Computed values

According to RPBE on r²SCAN geometries, the recoil ejection of F from the surface of fluorinated α-Al2O3(0001), with 15.3 bridging F per nm² (kick along the outward normal to the F atom, which has 2 F-Al bonds to the surface and is outermost, 1.37 nm² cell at 0 K) (remark: not checked against measurements) has an energy required to fully detach neutral F without re-optimisation of any atomic positions of 7.18 eV.